As measured, SnO2 (P42/mnm) has a band gap of 3.6 eV (tetragonal). HSE06 hybrid DFT predicts that rutile SnO2 (P42/mnm) (on the r2SCAN structure) has a computed energy gap of 2.83 eV.
Experimentally, CdSc2S4 (Fd-3m) has a band gap of 2.3 eV (spinel). LC-ωPBE gives CdSc2S4 thiospinel (with r2SCAN cell and atomic positions) a computed energy gap of 6.77 eV.